Formula, Symmetry, System, Theory, Remark, Electron work function [eV]
B2 ScIr, -, "(110) face, 13.5 Å film", r2SCAN, -, 4.24
TaRu2In, P4/mmm, "(110) face, 4.5 Å film", r2SCAN, -, 4.56
Ti3FeIr2, P4/mmm, "(110) face, 10.3 Å film", PBEsol, -, 4.51
Ru3PtAl4, R-3m, "(11-20) face, 8.4 Å film", HSE06, -, 4.73
MgScAu2Si2, P-6m2, "(11-20) face, 4.2 Å film", HSE06, -, 4.30
CrPd2O6, C2/m, "isolated sheet, 2 layers", r2SCAN+rVV10, -, 7.70
LaRhGa, P63/mmc, "(11-20) face, 8.7 Å film", r2SCAN+SOC, "doubtful: the cells may differ in a second way, such as a distortion that only some of them made, so their differences needn't come from the stated change", 3.69
NbCoSi, P4/nmm, "(001) face, 12.3 Å film", r2SCAN, -, 3.29